Compound, Space group, System, Method, Remark, Substitution energy [eV]
Ir2 P2 Sr1, P3_2, "Fe on the Ir site (site 1 of 2), substituted fraction x = 1/18", mBEEF, doubtful: it includes the strain energy of another functional's geometry, 0.95
cubic TiS2, Fd-3m, "Ir on the Ti site, substituted fraction x = 1/16", rVV10, doubtful: it includes the strain energy of another functional's geometry, 3.19
Au3 Ba2 Mg1 Zn4, P-4m2, "Ag on the Mg site, substituted fraction x = 1/4", optB88-vdW, doubtful: it includes the strain energy of another functional's geometry, 0.16
C15 NbCo2, -, "Ru on the Co site, substituted fraction x = 1/16", HSE06, -, -0.64
In2 Ru1, P4/mmm, "Mg on the In site, substituted fraction x = 1/16", HSE06, -, -0.03
In5 Mg1 Zr2, Pbam, "Pb on the In site (site 2 of 3), substituted fraction x = 1/20", HSE06, doubtful: it includes the strain energy of another functional's geometry, 0.86
Fe5Al2Si, Fmmm, "Ga substituting for Al, 1 in 8", PET-OMat-S (machine-learned potential), -, 0.63
La1 O6 Os1 Rb2, Fm-3m, "Ba on the La site, substituted fraction x = 1/4", BEEF-vdW, -, 2.56
Ca1 P2 Pt7 Sb2, I4/mmm, "In on the Sb site, substituted fraction x = 1/4", r2SCAN+SOC, doubtful: it includes the strain energy of another functional's geometry, -0.03
delafossite YCuO2, R-3m, "Hf substituting for Cu, 1 in 7", PBEsol, doubtful: two programs disagree under PBEsol, -0.71
Au1 Ca1 O6 Pt2, C2/m, "N on the O site (3-fold site), substituted fraction x = 1/18", PBEsol, -, 1.93
Al1 C1 Nb1 Zr1, P-3m1, "Sn on the Al site, substituted fraction x = 1/8", r2SCAN+SOC, -, -0.34
Au1 Cu3, P6_3/mmc, "Ag on the Cu site, substituted fraction x = 1/18", SevenNet-0 (machine-learned potential), -, 0.30
ZrPtS2Se2, P-3m1, "Bi substituting for Se, 1 in 8", r2SCAN+D3(BJ), -, 1.10
MgCu2SiSe4, Pmn21, "Cl substituting for Se (site 1 of 3), 1 in 16", r2SCAN+rVV10, doubtful: it includes the strain energy of another functional's geometry, 0.58
Al4 B1 Ga1 N6, P3, "C on the N site (site 1 of 4), substituted fraction x = 1/18", rSCAN, doubtful: it includes the strain energy of another functional's geometry, 5.05
orthorhombic SiS2, Ibam, "I substituting for S, 1 in 24", mBEEF, doubtful: it includes the strain energy of another functional's geometry, 2.46
Co1 Cu1 S4 Sn1, Imma, "Al on the Co site, substituted fraction x = 1/4", PBEsol, -, -1.77
Cu2 Hg1 Se2 Si1 Te2, C2, "I on the Se site, substituted fraction x = 1/8", r2SCAN+SOC, doubtful: it includes the strain energy of another functional's geometry, 1.18
pilsenite (Bi4Te3), -, "Ge on the Bi site (6-fold site), substituted fraction x = 1/16", LDA, doubtful: it includes the strain energy of another functional's geometry, 0.37
In1 Mn2 O6 Ta1, R3, "F on the O site (site 1 of 2), substituted fraction x = 1/24", r2SCAN+rVV10, doubtful: it includes the strain energy of another functional's geometry, 1.27
In2SeS, P3m1, "As substituting for Se (site 2 of 3), 1 in 9", SCAN+rVV10, doubtful: it includes the strain energy of another functional's geometry, 1.90
As2 La1 Mg1 Ni2, C2/m, "Cd on the Mg site, substituted fraction x = 1/4", optPBE-vdW, doubtful: it includes the strain energy of another functional's geometry, 1.39
Al1 La1 Zn1, P4/nmm, "In on the Al site, substituted fraction x = 1/8", OFR2, doubtful: it includes the strain energy of another functional's geometry, 0.08
O5 Ta2, Cmmm, "Na on the Ta site, substituted fraction x = 1/8", SCAN+rVV10, doubtful: it includes the strain energy of another functional's geometry, 12.01
B4 La2 Rh5, Fmmm, "Au on the Rh site (site 1 of 3), substituted fraction x = 1/15", r2SCAN+rVV10, -, 1.98
C2 Ge5 Si9, Pm, "In on the Si site (site 4 of 9), substituted fraction x = 1/18", r2SCAN, -, 1.34
MgGeAs2, I-42d, "Be substituting for Mg, 1 in 10", PBEsol, -, 0.78
As1 Mo2 P1, P-6m2, "W on the Mo site, substituted fraction x = 1/18", PBEsol, -, 0.58
Ge1 Hf1 O8 Si2, Cmm2, "N on the O site (next to 1 Ge, 1 Hf and 1 Si), substituted fraction x = 1/16", r2SCAN, -, 4.87
Hf2 Pt9 Zn1, P4/mmm, "Sc on the Hf site, substituted fraction x = 1/8", PET-MAD-S 1.6 (machine-learned potential), -, 0.14
La2Pd4AuSb3, C222, "Bi substituting for Sb (4-fold site), 1 in 9", PBEsol, -, 0.57